Calculated properties

When zinc-site iron (Fe_Zn) in ordered Mg0.5Zn0.5Se (No. 115) (atomically ordered alloy) is calculated with r2SCAN+rVV10, the net atomic charge of Fe from Bader analysis, defect charge state +1 is 1.15 e and the net atomic charge of Fe from Bader analysis, defect charge state 0 is 0.99 e.
When interstitial iron (Fe_i) in ordered PbZr0.5Ti0.5O3 (No. 160) is calculated with r²SCAN (remark: this charge state isn't settled), the net atomic charge of Fe from Bader analysis, defect charge state +2 is 1.17 e and the net atomic charge of Fe from Bader analysis, defect charge state +1 is 1.01 e.